r²SCAN predicts that the (010) surface of SrAg2GeS4 (space group Pmn21) (13.0 Å film) has a surface energy of 0.23 J/m2.
rev-vdW-DF2 gives monoclinic Cd₃Sn₂PbAs₃Sb₃ (space group Cm) (remark: doubtful: it includes the strain energy of another functional's geometry) a formation energy of 0.02 eV/atom.
BEEF-vdW gives the (010) surface of Co2Pt6Ni (space group Fmmm) (22.5 Å film) a net magnetic moment of 0.77 μB/atom.
r2SCAN-L predicts that orthorhombic TaIr (space group Pmma) has a calculated band gap of 0.00 eV.
r²SCAN gives hexagonal Nb₂CuAl₃ (101̄0) (space group P6₃/mmc) (13.3 Å thin film) a density of states within about 0.2 eV of the Fermi level of 0.435 states/eV per atom.
BEEF-vdW predicts that tetragonal LaY₂Li₃ (space group P4/mmm) has a calculated band gap of 0.00 eV.
PET-OMat-S (machine-learned potential) predicts that orthorhombic VFe₂Sn₂Pb (space group Cmmm) has a formation energy of 0.12 eV/atom.
HSE06 gives monoclinic MgGaAlSe₂S₂ (space group C2) a bulk modulus of 41 GPa.
LDA predicts that Mg on the In site (Mg_In) (site 4 of 4) in triclinic In₂SiO₅ (space group P1̄) (sublattice concentration 1/8) (remark: doubtful: the moment doesn't fit the electron count, so bands are partly filled on this k-mesh) has a net spin moment of the cell of 0.855 μB and a largest spin moment on one atom of 0.114 μB.
r²SCAN gives Ti substituting for Hf in Hf2NbPd9 (space group P4/mmm) (1 in 4) a substitution energy of 0.62 eV.
PBEsol gives La on the Zr site (La_Zr) in orthorhombic ZrNbO₄F (space group P222₁) (sublattice concentration 1/4) a substitution energy of 2.14 eV.
r²SCAN gives a neutral O vacancy in KRuTeO6 (space group P312) (27-atom cell, from the pure elements) (remark: not the ground state) a formation energy of 2.31 eV.